HfMoN2 (P-6m2), (11-20) surface, 10.8 Å film / PBEsol / mean nearest-neighbour distance: 2.045 Å / separation of the film's two opposite outermost atomic planes: 9.309 Å / shortest interatomic distance: 2.002 Å
TiVCo2Si2 (P21/m), (010) surface, 3.6 Å film / PBE / D(E) averaged from about 0.2 eV below to about 0.2 eV above EF: 0.914 states/eV per atom
monoclinic ordered Al0.75Ga0.25P (Cm), (010)-oriented surface, 7.7 Å thick layer / PET-MAD-S 1.6 (machine-learned potential) / surface energy γ: 0.88 J/m2
scheelite-type yttrium orthovanadate / r2SCAN / calculated energy gap: 3.12 eV [lab value: YVO4 (I41/amd): band gap = 3.8 eV]
trigonal Co3Ag3Cu3InPd2 (P3m1) / MS2 (remark: doubtful: it includes the strain energy of another functional's geometry) / E_form: 0.15 eV/atom
orthorhombic ordered NiGe0.5Si0.5 (Pmc2_1), (010)-oriented surface, 5.6 Å thick layer / PBE / work function: 4.42 eV
monoclinic Cd4Hg2SSe5 (Cm), neutral interstitial sulfur, 36-atom host supercell, chemical potentials taken from the elemental phases / r2SCAN / ΔEf: 1.28 eV
orthorhombic GaB2As3 (Imm2), carbon-for-boron substitution, 25% C doping / r2SCAN / calculated gap between the highest occupied and lowest unoccupied levels: 0.000 eV
trigonal WTi3Se5Te2S (P3m1) / PBE (remark: doubtful: it includes the strain energy of another functional's geometry) / ΔE_mix vs. P3m1 WTi3Se5Te3 and P3m1 WTi3Se5S3: 12.95 meV atom⁻¹
trigonal GeSi3C3Sn (P3m1), (11-20)-oriented surface, 6.8 Å thick layer / PBE / mean nearest-neighbour distance: 1.951 Å / separation of the film's two opposite outermost atomic planes: 6.908 Å / shortest interatomic distance: 1.799 Å
tetragonal Mo2CuAl5 (P4/mmm), mercury-for-aluminum substitution (next to 6 Al, 2 Cu and 4 Mo), 20% Hg doping / LDA (remark: doubtful) / D(E) averaged from about 0.4 eV below to about 0.4 eV above EF: 0.424 states/eV per atom
FeB-type hafnium monosilicide (Pnma), (100)-oriented surface, 13.7 Å thick layer / rev-vdW-DF2 / D(E) averaged from about 0.2 eV below to about 0.2 eV above EF: 0.527 states/eV per atom
trigonal InGaPAs (P3m1), (11-20)-oriented surface, 8.3 Å thick layer / PBEsol (remark: doubtful: it includes the strain energy of another functional's geometry) / surface energy γ: 0.57 J/m2
B1 zinc oxide / r2SCAN (remark: doubtful: it includes the strain energy of another functional's geometry) / E_form: -1.56 eV/atom [lab value: ZnO (zincite, P63mc): formation enthalpy = -348.3 kJ/mol (298 K)]
Zr4Ti4N5 (P-4m2), C substituting for N (next to 2 Ti and 4 Zr), 10% C / r2SCAN / length of lattice vector a: 4.432 Å / lattice parameter c: 9.039 Å / average nearest-neighbor distance at the 6-coordinate dopant site: 2.219 Å / relative change in mean atomic volume: 0.678 %
trigonal ordered Hg0.5Zn0.5S (P3m1) / GLLB-SC / calculated lowest direct band-gap energy E_dir: 1.354 eV
spinel zinc manganite, neutral vacancy on the zinc sublattice, 28-atom simulation cell / PBEsol (remark: not the ground state) / mean outward relaxation of the nearest neighbours around the defect: 0.314 Å / displacement d_max of the most displaced host atom: 0.486 Å
corundum vanadium sesquioxide (R-3c) / PBEsol (remark: doubtful) / D(E) averaged from about 0.2 eV below to about 0.2 eV above EF: 0.303 states/eV per atom / electron spin polarization in an energy window around EF: 19.78 %
rhombohedral ordered Sr0.25Ca0.75O (R-3m), (11-20)-oriented surface, 6.9 Å thick layer / SevenNet-l3i5 (machine-learned potential) / surface energy γ: 1.25 J/m2
layered hexagonal aluminum nitride (P6_3/mmc) / r2SCAN / calculated energy gap: 4.09 eV [lab value: AlN (wurtzite, P63mc): band gap = 6.2 eV (300 K, direct)]
tetragonal ordered GaSb0.8As0.2 (I-4) / PET-OMat-S+D3(BJ) (machine-learned potential) / K0: 53 GPa
rhombohedral ordered Ge1.5Si1.5N4 (R3), neutral silicon antisite on the germanium site, 28-atom host supercell, chemical potentials taken from the elemental phases / r2SCAN (remark: doubtful: it includes the strain energy of another functional's geometry) / ΔEf: -2.60 eV
YNi2P2 (I4/mmm), (100) surface, 5.7 Å film / PBEsol / surface energy γ: 1.75 J/m2
rhombohedral TiSSe (R3m) / PBE+D3(BJ) / mean carrier speed at the Fermi energy: 2.058 10⁵ m/s
SnSb, (100) film, about 15 Å thick / WC (remark: doubtful: the average over energy may be far from the value at the Fermi level itself, and can even change the other way) / D(E) averaged from about 0.2 eV below to about 0.2 eV above EF: 0.500 states/eV per atom
InAl2P3, slab model of the (010) surface, approx. thickness: 12 Å, orientation: {110} (parent cubic basis), substitution: Sb for outermost P / LAK / ionization potential (IP): 4.62 eV
HfZrS2Te2, neutral vacancy on the tellurium sublattice (next to 1 Hf and 2 Zr) in a sheet, 36-atom simulation cell / PBEsol (remark: doubtful: the moment doesn't fit the electron count, so bands are partly filled on this k-mesh) / total magnetic moment per cell: 1.492 Bohr magnetons / maximum local spin moment: 0.139 Bohr magnetons
monoclinic ordered Al1.5Ga0.5O3 (Cm), hydrogen-for-oxygen substitution (site 3 of 6), substitution level 1/24 / SevenNet-0 (machine-learned potential) / substitution energy: 4.88 eV
Ge5Si (Cm), neutral Si-on-Ge antisite (site 3 of 5), under +1.5% of biaxial strain in the (11-20) plane ({110} on the underlying cubic axes), 24-atom cell / HSE06 (remark: doubtful: the step to a band edge, which was taken from another method's bands, may not hold here) / calculated largest spacing between adjacent energy levels near the Fermi level: 0.428 eV / calculated gap between the highest occupied and lowest unoccupied levels: 0.428 eV
monoclinic TiGe2O6 (C2), (001)-oriented surface, 5.9 Å thick layer / HSE06 / electron affinity (EA): 4.54 eV
orthorhombic hafnium germanate (HfGeO4) (Cmmm) / BLYP (remark: doubtful: it includes the strain energy of another functional's geometry) / E_form: -2.58 eV/atom
BaZrO3 (I4/mcm), (100) surface, 6.0 Å film / r2SCAN+D3(BJ)-ATM / electron affinity (EA): 0.87 eV